According to ωB97M-V/SMD//B3LYP-D4, the aqueous cleavage of the Al-N bond of Al(OH)2(H2O)-NHAl(OH)2(H2O) (a cluster model of AlN) by acid hydrolysis with H3O⁺ (3 further explicit waters, etchant at 1 mol/L, hydrolysis) (remark: this method missed its lab check; includes the metal's uptake of water; the metal may hold too few waters; forms with a further bridge, which can be much lower, were left out) has an electronic energy of the product complex relative to the separated reactants of -175.7 kJ/mol. According to ωB97M-V/SMD//B3LYP-D4, Ge–O bond cleavage in GeH3-OH by F⁻ in aqueous solution (3 further explicit waters, etchant at 1 mol/L, associative path) (remark: this method missed its lab check) has an electronic energy of the product complex relative to the separated reactants of 32.6 kJ/mol. At the ωB97M-V/SMD//B3LYP-D4 level, the aqueous Al(OH)F(H2O)-OAl(OH)2(H2O) + H2O2 reaction (Al–O cleaved, etchant O–O bond preserved, Al2O3 cluster model) (3 further explicit waters, etchant at 1 mol/L, a path on which the metal first binds the new group) (remark: this method missed its lab check; includes the metal's uptake of water; the metal may hold too few waters; forms with a further bridge, which can be much lower, were left out) shows an electronic energy of the product complex relative to the separated reactants of -76.1 kJ/mol. According to ωB97M-V/SMD//B3LYP-D4, the SiF3-Si(GeH3)3/H2O etch reaction (SiGe cluster model, Si-Si bond breaking, aqueous) (3 further explicit waters, in pure water, associative path) (remark: this method missed its lab check) has an electronic energy of the product complex relative to the separated reactants of -127.6 kJ/mol. At the ωB97M-V/SMD//B3LYP-D4 level, the aqueous cleavage of the Si-O bond of Si(OH)3-OB(OH)3⁻ (a cluster model of borosilicate glass) by water (helped by NH3) (3 further explicit waters, etchant at 1 mol/L, associative path) (remark: this method missed its lab check) shows an electronic energy of the product complex relative to the separated reactants of -54.5 kJ/mol. According to ωB97M-V/SMD//B3LYP-D4, hydrolysis of the Sn–O bond in the SnO2 cluster model Sn(OH)3-OSn(OH)3 by H2O in aqueous solution (3 further explicit waters, in pure water, hydrolysis) (remark: this method missed its lab check; includes the metal's uptake of water; the metal may hold too few waters; forms with a further bridge, which can be much lower, were left out) has an electronic energy of the product complex relative to the separated reactants of -122.4 kJ/mol. At the ωB97M-V/SMD//B3LYP-D4 level, the hydrolytic cleavage of the Si–O bond in aqueous Si(OH)3-OH (4 further explicit waters, in pure water, associative path) (remark: this method missed its lab check) shows an electronic energy of the product complex relative to the separated reactants of -49.8 kJ/mol. According to ωB97M-V/SMD//B3LYP-D4, the aqueous cleavage of the Si-Ge bond of Si(GeH3)(OH)2-GeH3 (a cluster model of SiGe) by OH⁻ (4 further explicit waters, etchant at 1 mol/L, associative path) (remark: this method missed its lab check) has an electronic energy of the product complex relative to the separated reactants of -170.5 kJ/mol. According to ωB97M-V/SMD//B3LYP-D4, hydrolysis of the Si–O bond in the SiO2 cluster model SiF3-OSiH3 by H2O in aqueous solution (no further explicit waters, etchant at 1 mol/L, associative path) (remark: this method missed its lab check) has an electronic energy of the product complex relative to the separated reactants of -5.5 kJ/mol. At the ωB97M-V/SMD//B3LYP-D4 level, the aqueous reaction between HF and AlF2(H2O)3-F that breaks the Al–F bond (3 further explicit waters, etchant at 1 mol/L, a path on which the metal first binds the new group) (remark: this method missed its lab check) shows an electronic energy of the product complex relative to the separated reactants of -63.2 kJ/mol.